Simulation summary

## NiPtZn2 [I4/mmm]
r2SCAN results
electric field gradient Vzz at Ni: 2.69 ×10²¹ V/m²
quadrupole asymmetry parameter for nickel: 0.00
magnitude of the Ni quadrupole coupling constant: 10.5 MHz
max. NQR freq. (Ni): 5.27 MHz
electric field gradient Vzz at Zn: -2.15 ×10²¹ V/m²
quadrupole asymmetry parameter for zinc: 0.00

## Y₂PdGa₂ [P4/mbm, no. 127]
r2SCAN results
⟨V_Bader⟩(Y): 16.5 Å^3
⟨V_Bader⟩(Pd): 26.9 Å^3
⟨V_Bader⟩(Ga): 22.6 Å^3

## LaRhGa4Ge2 [P4/mmm]
r2SCAN results
electric field gradient Vzz at La: 1.76 ×10²¹ V/m²
quadrupole asymmetry parameter for lanthanum: 0.00
magnitude of the La quadrupole coupling constant: 8.79 MHz
max. NQR freq. (La): 1.88 MHz
electric field gradient Vzz at Rh: 0.59 ×10²¹ V/m²
quadrupole asymmetry parameter for rhodium: 0.00

## C3H10Br3HgN [P21/c]
r2SCAN+rVV10 results
electric field gradient Vzz at N: -1.48 ×10²¹ V/m²
quadrupole asymmetry parameter for nitrogen: 0.17
magnitude of the N quadrupole coupling constant: 0.732 MHz
max. NQR freq. (N): 0.579 MHz

## K₅Cr₂S₆ [Cc, no. 9]
r2SCAN+rVV10 results
cell volume per atom: 29 A^3/atom

## YHfAg₄ [P4/mmm, no. 123]
r2SCAN results
density of states at the Fermi level with spin-orbit coupling: 0.31 per eV per atom

## SrPd6Sb4 [P-6m2]
r2SCAN results
unscreened plasma frequency: 3.93 eV
√⟨v_F²⟩: 5.45 ×10⁵ m/s
product of resistivity and mean free path: 18.1 ×10⁻¹⁶ Ω m²
minimum plasma frequency: 3.64 eV
Drude plasma energy (maximum over directions): 4.44 eV
ρ0λ along the best axis: 14.1 ×10⁻¹⁶ Ω m²

## TiIr₂Pt [P4/mmm, no. 123]
r2SCAN results
remark: metallic, and in good metals electrons carry most of the heat
K/G: 1.59
vl: 5.57 km s⁻¹
S-wave velocity VS: 3.26 km s⁻¹
average elastic wave velocity vm: 3.61 km s⁻¹
Debye temperature: 442 K
glass limit of κ_lat: 1.1 W/m·K

## IrAg₂Ga₈ [C2/m, no. 12]
r2SCAN results
cell volume per atom: 18 A^3/atom

## CrPu(BO₃)₂ [R3̄, no. 148]
r2SCAN+U results
ΔE_hull: 10 meV per atom
calculated density: 6.38 g/cm^3
formation enthalpy with spin-orbit coupling: -2.863 eV/atom

## ordered Hf₂In₀.₅Ga₀.₅C [P6̄m2, no. 187]
r2SCAN results
average Hf Bader charge: 1.65 e
average In Bader charge: -0.94 e
average Ga Bader charge: -1.09 e
average C Bader charge: -2.29 e

## K8AuI4Br3 [R-3m]
r2SCAN+rVV10 results
ΔE_hull: 24 meV per atom
cohesive energy (E_coh): 2.94 eV/atom
calculated density: 3.35 g/cm^3
formation enthalpy with spin-orbit coupling: -1.582 eV/atom

## BiNb₃(PO₄)₆ [R3, no. 146]
r2SCAN results
average Bi Bader charge: 2.25 e
average Nb Bader charge: 3.02 e
average P Bader charge: 3.91 e
average O Bader charge: -1.45 e

## ScHSe [P-6m2]
HSE06 results
calculated smallest direct gap: 1.48 eV
calculated band gap including spin-orbit coupling: 1.46 eV

## KV₄O₈ [C2/m, no. 12]
r2SCAN+U results
number of electrons in occupied 3p states per K atom: 6.0
occupied K 3p band centre relative to the VBM: -13.72 eV
number of electrons in occupied 3d states per V atom: 3.0
occupied V 3d band centre relative to the VBM: -3.70 eV
number of electrons in occupied 2p states per O atom: 4.9
occupied O 2p band centre relative to the VBM: -4.41 eV

## Mg₈Ir₂Pt [Immm, no. 71]
r2SCAN results
shortest Mg–Ir bond length: 2.71 Å
shortest Mg–Pt bond length: 2.71 Å
minimum Mg–Mg interatomic distance: 2.77 Å